{"compound": "I4/mmm NbPd3(001) on Pnma CaZrO3(010)", "method": "r2SCAN+rVV10 with HSE06 band edges", "remark": "this method failed a lab check: a barrier's change between two metals on one substrate", "Schottky barrier Φn [eV]": 1.65, "Schottky barrier Φp [eV]": 3.99}
{"compound": "film of Pm-3m LaAlO3 (110) on F-43m HfPdSn (110), coincidence cell 2", "method": "r2SCAN+rVV10", "work of separation per unit area [J/m²]": 2.04, "shortest interatomic distance across the interface [Å]": 1.99, "interface dipole [eV]": -1.50}